{"compound": "TaMoN2", "space_group": "P3m1", "system": "(11-20) surface, 9.2 Å film", "method": "DFT (PBE)", "remark": "doubtful: it includes the strain energy of another functional's geometry", "surface energy [J/m2]": 1.1}
{"compound": "rock-salt ScSb", "space_group": "Fm-3m", "system": "(001) surface, 8.8 Å film", "method": "PET-OMAD-S (machine-learned potential)", "surface energy [J/m2]": 0.6}